First-principles data

According to r2SCAN+U, HfCrF6 (space group #2) has a shear modulus of 14.5 GPa and a Young's modulus of 28 GPa.
At the r2SCAN level, Na5NpO6 (space group C2/m) shows a shear modulus of 39 GPa and a Young's modulus of 96 GPa.
At the r2SCAN+rVV10 level, NaCsSe (space group #129) shows a shear modulus of 10.2 GPa and a Young's modulus of 26 GPa.
According to r2SCAN, WVCsO6 (space group #11) has a shear modulus of 41 GPa and a Young's modulus of 104 GPa.
According to r2SCAN, ScCr2Be6 (space group R-3m) has a shear modulus of 123 GPa and a Young's modulus of 269 GPa.
According to r2SCAN+rVV10, Pb2Rb2S3 (space group #15) has a shear modulus of 11 GPa and a Young's modulus of 28 GPa.
According to r2SCAN, SnTi2O6 (space group #14) has a shear modulus of 91 GPa and a Young's modulus of 231 GPa.
According to r2SCAN, CsCo2As2 (space group I4/mmm) has a shear modulus of 37.4 GPa and a Young's modulus of 90.8 GPa.
According to PBE, BiZrSc (space group #59) has a shear modulus of 20 GPa and a Young's modulus of 56 GPa.
At the r2SCAN level, ZnBe3Sc2 (space group #194) shows a shear modulus of 73.1 GPa and a Young's modulus of 174 GPa.
According to r2SCAN+rVV10, LaAuSn (space group P63mc) has a shear modulus of 39 GPa and a Young's modulus of 101 GPa.
According to r2SCAN, VTaTiB6 (space group #187) has a shear modulus of 249 GPa and a Young's modulus of 581 GPa.
According to r2SCAN, PtMg2Si (space group #194) has a shear modulus of 68 GPa and a Young's modulus of 169 GPa.
According to r2SCAN, PtRhSi (space group #62) (non-spin-polarized) has a shear modulus of 52 GPa and a Young's modulus of 146 GPa.
According to PBE, NaBF4 (space group I-4) has a shear modulus of 0.9 GPa and a Young's modulus of 2 GPa.
According to r2SCAN, PaThC2 (space group #141) has a shear modulus of 74 GPa and a Young's modulus of 191 GPa.
At the PBE level, Ir4Ca3Si4 (space group #217) shows a shear modulus of 53 GPa and a Young's modulus of 141 GPa.
At the PBE level, CuTi3 (space group #223) shows a shear modulus of 54 GPa and a Young's modulus of 140 GPa.
According to r2SCAN, RhMgLiSi (space group #216) has a shear modulus of 48 GPa and a Young's modulus of 126 GPa.
According to r2SCAN+rVV10, Na2P3 (space group #12) has a shear modulus of 13 GPa and a Young's modulus of 32 GPa.
At the r2SCAN level, ZnYSi (space group #119) shows a shear modulus of 66 GPa and a Young's modulus of 160 GPa.
At the r2SCAN level, Ta2FeB2 (space group P4/mbm) shows a shear modulus of 183 GPa and a Young's modulus of 448 GPa.
According to r2SCAN, GaNbSb (space group #129) has a shear modulus of 84 GPa and a Young's modulus of 207 GPa.
At the r2SCAN+U level, VCo2O4 (space group #76) shows a shear modulus of 62 GPa and a Young's modulus of 167 GPa.